Task: estimate the r2SCAN+U result for MnZr7Mo8O32 (#1).
Answer: theoretical VBM–CBM gap 0.39 eV

Task: estimate the r2SCAN+rVV10 result for TiBi4 (#124).
Answer: theoretical VBM–CBM gap 0.00 eV